DFT results

According to Boltzmann equation in r²SCAN, the rubidium cadmium oxide Rb6Cd8O11 in P2_1/c, #14 (temperature: 200) has a mean width of the phonons, as a share of their frequency, at 200 K by the Boltzmann equation in r2SCAN of 3.4 % and a share of the lattice thermal conductivity that is tunnelling between modes at 200 K by the Boltzmann equation in r2SCAN of 33 %.